First-principles data

We ran DFT (PBEsol) on Zn5SeTe4 (space group Imm2) (+1.5% biaxial strain in the (001) plane) and found that its volume is 27 Å³/atom. We ran r2SCAN+rVV10 on trigonal Pd3CoSe2Te2 (space group P3m1) ((0001) in-plane biaxial strain of +2.4%, no out-of-plane cell relaxation) and found that its density of states within about 0.2 eV of the Fermi level is 0.705 states/eV per atom. We ran DFT (PBEsol) on orthorhombic Ag2Se (ε_biax = +1.5% in the (001) plane) and found that its energy relative to the unstrained cell is 1.840 meV/atom and its mean in-plane stress, positive in tension is 1.095 GPa. We ran PBE+D3(BJ) on ReSSe (space group R3m) and found that its density is 9.104 g/cm³, its mean distance to the nearest neighbour is 2.438 Å, its lattice constant a is 3.131 Å, its lattice constant c is 19.16 Å and its mean distance from the Re site to its 6 nearest neighbours is 2.474 Å. When monoclinic Ti4AlN5 (space group C2/m) is calculated with MACE-MPA-0 (machine-learned potential), the formation energy is -1.6 eV/atom. When wurtzite MgO (space group P63mc) is calculated with HSE06+D3(BJ)-ATM, the computed smallest direct gap is 5.094 eV. Measurements on MgO (Fm-3m) find a band gap of 7.7 eV (approximate). We ran DFT (PBE) on rhombohedral GaAl4PAs4 (space group R3m) and found that its electron effective mass is 0.10 m_e. When monoclinic CdSn2O3 (space group C2/m) (+2.4% uniaxial deformation along [010], cell otherwise fixed) is calculated with DFT (PBE), the hole mass (harmonic mean over directions) is 2.294 m_e, the energy relative to the unstrained cell is 4.497 meV/atom and the uniaxial stress, positive in tension is 3.158 GPa. When orthorhombic CaZrGa2Pb2 (space group Amm2) is calculated with PET-OMat-S (machine-learned potential), the volume is 25 Å³/atom. When monoclinic SnGeSiN4 (space group Pm) (ε_biax = -1.2% in the (100) plane) is calculated with DFT (PBEsol), the lattice constant a is 8.149 Å, the lattice constant b is 3.080 Å, the lattice constant c is 8.042 Å, the density is 5.128 g/cm³, the mean distance to the nearest neighbour is 1.809 Å and the shortest distance from Si to its first shell of neighbours is 1.715 Å. When monoclinic ordered Ge0.25Si0.75O2 (space group C2) ((001) in-plane biaxial strain of -2.25%, no out-of-plane cell relaxation) is calculated with DFT (PBEsol), the mean distance to the nearest neighbour is 1.634 Å, the shortest distance from O to its first shell of neighbours is 1.620 Å and the longest distance from O to its first shell of neighbours is 1.743 Å. We ran DFT (PBE) on rhombohedral ordered In0.5Al1.5O3 (space group R3) (ε_biax = +0.8% in the (0001) plane) and found that its electron effective mass is 0.35 m_e.